cubic Y2O3 (Ia-3), Ge on Y's site next to N on O's site, charge +3, spin 1/2, on the Y site with 6 O at a mean 2.28 Å, about C1 symmetry, nucleus: Y with 5 O at 2.16 to 2.28 Å, 3.27 Å from the atom with the most spin; r2SCAN on HSE06 geometries (remark: the isotropic part lacks core polarization); ⁸⁹Y isotropic hyperfine coupling constant -0.44 MHz; ⁸⁹Y uniaxial hyperfine constant (A∥ − a_iso)/2 -0.36 MHz